Simulation summary

hybrid DFT (HSE06) predicts that the (100) surface of HfMoGe [Pnma] (3.5 Å film) has a density of states within about 0.2 eV of the Fermi level of 0.553 states/eV per atom.